[LAK ΔSCF on r²SCAN geometries] amorphous Al2O3 between Mo(110) electrodes with 6.2 more O per nm², Mo atom (bonded to 3 O at 2.13 to 2.23 Å and 6 Mo at 2.57 to 3.39 Å; in the electrode's outer plane) in a stack (remark: atoms' shifts narrowly missed their lab check; one small model of the interface; the stack has a lower, rebuilt form): Mo 3d5/2 binding energy relative to the Fermi level, calibrated to one measured line = 228.60 eV, Mo 3d core-level shift relative to the mean binding energy inside the electrode = 0.49 eV
[r²SCAN+rVV10] MoOCl4 adsorbed on bare Ir(111), coverage 0.98 per nm², intact (remark: partly dissociated, with a bond stretched by over 18%; at best metastable, as a reacted form is lower in r2SCAN+rVV10): shortest Mo-Ir bond length between adsorbate and surface = 2.49 Å, shortest Cl-Ir bond length between adsorbate and surface = 2.36 Å, shortest O-Ir bond length between adsorbate and surface = 2.05 Å, largest Mo-Cl bond length change upon adsorption = 0.529 Å, largest Mo-O bond length change upon adsorption = 0.111 Å
[HSE06-D3(BJ)//r²SCAN+rVV10] fluorinated wurtzite ZnO(10-10), with 11.9 F per nm², reaction Zn* + F* + SiH4(g) → ZnH* + SiH3F(g) at a top Zn atom (originally bonded to 4 F and 1 O), 1.34 nm² cell (remark: not checked against measurements; a state may be metastable; the surface is metastable, as it has a lower form): ΔE of ligand uptake = -0.09 eV
[ωB97X-D3(BJ)] the product complex of the gas-phase silylation Ni(CH2CHCH2)2 + SiH4 → Ni(CH2CHCH2)(SiH3) + CH3CHCH2, singlet: distance between the H and C atoms that become bonded in the reaction = 1.10 Å, Mayer bond order of the H–C bond formed in the reaction = 0.96
[ωB97M-V//ωB97X-D3(BJ)] the gas-phase dissociation OsBr⁻ → Os⁻ + Br (remark: not checked against measurements; includes a large, rough spin-orbit shift): E_diss at 0 K = 3.93 eV
[rev-vdW-DF2] the reaction cyclo[C(CH3)CH2CH2CH2CHCH]* → cyclo[C(CH3)CH2CH2CHCHCH]* + H* on Mo(110): TS C···H distance (bond cleavage) = 1.49 Å, magnitude of the imaginary frequency at the transition state in the rigid-slab approximation = 899 cm⁻¹, transition-state net Bader charge of the adsorbate = -0.92 e, ΔE_ZPE‡ for the forward reaction = -0.14 eV
[r²SCAN+rVV10] CF2 at the clean hexagonal La2O3(0001) surface, adsorbed as the whole molecule, 0.83 per square nanometre (remark: not checked against measurements; at best metastable, as a reacted form is lower in r2SCAN+rVV10): energy of adsorption, negative when adsorption is favorable = -1.99 eV
[HSE06 on r²SCAN geometries] amorphous indium gallium zinc oxide with an atomic ratio of In:Ga:Zn = 5:1:3, O atom (bonded to 4 In; to 3 In without the defect; 3.77 Å from the defect) at an O vacancy (charge +2; the missing O was bonded to 3 In; nearest metals In at 2.1 Å, In at 2.4 Å, In at 2.5 Å, Ga at 3.1 Å and Zn at 3.5 Å) (remark: such values missed their lab check; a learned potential made the glass): ¹⁷O quadrupole coupling C_Q (eQV_zz/h) = -2.19 MHz
[r²SCAN ΔSCF on r²SCAN+rVV10 geometries] bare Co(0001), C atom (bonded to H and 2 C) of intact adsorbed aniline, coverage 1.19 per nm² (remark: its lab check passed, but had no case like this): C 1s binding energy (referenced to the Fermi level, calibrated to one measured line) = 284.75 eV
[detailed balance with unit sticking on r²SCAN+rVV10//rev-vdW-DF2] Si2H6 on Si-terminated HfSi(210) (b < c < a setting) (remark: the same calculation in rev-vdW-DF2 missed its lab check on binding energies): desorption rate constant at 200 °C, log10(k/s⁻¹) = -1.1, desorption rate constant at 300 °C, log10(k/s⁻¹) = 2.1, desorption rate constant at 400 °C, log10(k/s⁻¹) = 4.4
[DFT (r2SCAN)] amorphous Ga-Zn-O with Ga:Zn = 1:2, Ga atom (bonded to 4 O; to 5 O without the defect; 2.75 Å from the defect) at interstitial H (charge -1; as a hydroxyl; nearest metals Ga at 2.3 Å, Zn at 2.4 Å, Ga at 2.7 Å, Ga at 2.8 Å and Zn at 2.9 Å) (remark: such values missed their lab check; a learned potential made the glass; metals trap two of the electrons, and in HSE06 such forms are almost never as stable as charge +1): gallium-71 quadrupolar coupling C_Q = -22.6 MHz, asymmetry parameter of the nuclear quadrupole interaction = 0.39
[LAK on r²SCAN geometries] amorphous In-Zn-O with In:Zn = 1:2, In atom (neighbours O at 2.08, 2.09, 2.17, 2.23 and 2.28 Å; nearest metal Zn at 3.08 Å; 2.8 Å from the defect) at interstitial H (charge 0; as H on metal; nearest metals Zn at 1.7 Å, Zn at 1.8 Å, In at 2.8 Å, Zn at 2.9 Å and Zn at 3.3 Å) (remark: a learned potential made the glass; the structure isn't a minimum in HSE06; the isotropic part lacks core polarization; this form is never the stable one in HSE06): ¹¹⁵In Fermi contact hyperfine coupling = -47.3 MHz, principal ¹¹⁵In hyperfine coupling constant of least magnitude = -46.6 MHz, principal value of A(¹¹⁵In) with the second-largest magnitude = -46.8 MHz, ¹¹⁵In A-tensor principal value (largest by absolute value) = -48.6 MHz
[hybrid DFT (HSE06)] β-Si3N4 (space group P63/m), vacancy of N next to interstitial H, charge -3, spin 1/2, on the N site with 3 Si at a mean 1.74 Å, about Cs symmetry, nucleus: N with 3 Si at 1.71 to 1.83 Å, 3.63 Å from the atom with the most spin, mean of 2 alike: isotropic part of the nitrogen-14 hyperfine tensor = 34.0 MHz, ¹⁴N anisotropic hyperfine constant b (A∥ = a + 2b) = 1.31 MHz, ¹⁴N nuclear quadrupole coupling constant = -2.29 MHz, nuclear quadrupole coupling asymmetry η = 0.13, net spin within the atom's Voronoi cell = 0.045 electrons, PAW-sphere s spin population of the atom = 0.011 electrons
[r²SCAN+rVV10] periodically repeated stack of (001)-oriented TiO2 and ZrO2 layers on a common anatase lattice, 3/1 cation-layer period, stress-free, C2 symmetry (remark: not checked against measurements; its symmetry isn't settled): normalized projection of the VBM onto O atoms = 0.98, fractional contribution of titanium to the conduction band edge = 0.96
[ωB97M-V//ωB97X-D3(BJ)] [Sb(OH)]⁻ → OH + Sb⁻ (gas phase) (remark: not checked against measurements): E_diss at 0 K = 3.07 eV
[optB88-vdW//rev-vdW-DF2] *SiHOCH3 → *SiOCH3 + *H on NbSi2(10-12) (Si-terminated) (remark: not checked against measurements; the surface itself rearranges): ΔE_rxn (species adsorbed separately) = -0.25 eV